Simulation summary

1. beta-trisilicon tetranitride in P63/m, nearest-neighbor C_N–Al_Si pair, charge +1, spin 1/2, on the N site with 3 Si at a mean 1.73 Å, about C1 symmetry, nucleus: N with 3 Si at 1.73 to 1.74 Å, 2.79 Å from the atom with the most spin: DD-PBE0 on HSE06 geometries ¹⁴N isotropic hyperfine coupling constant 9.49 MHz, dipolar hyperfine coupling T of ¹⁴N (A∥ = A_iso + 2T) 3.50 MHz, ¹⁴N nuclear quadrupole coupling constant -2.07 MHz, local spin population from Voronoi analysis 0.063 electrons
2. wurtzite gallium(III) nitride, nearest-neighbor H_i–F_i pair, charge +1, spin 1/2, about C1 symmetry, nucleus: N with 4 Ga at 1.93 to 1.96 Å, 2.56 Å from the atom with the most spin: DFT-HSE06 (remark: a lower, rearranged state exists) ¹⁴N isotropic hyperfine coupling constant 12.4 MHz, dipolar hyperfine coupling T of ¹⁴N (A∥ = A_iso + 2T) 4.16 MHz, ¹⁴N nuclear quadrupole coupling constant 0.59 MHz, EFG asymmetry (Vxx − Vyy)/Vzz 0.88, local spin population from Voronoi analysis 0.074 electrons, Ns↑ − Ns↓ in the atom's PAW sphere 0.005 electrons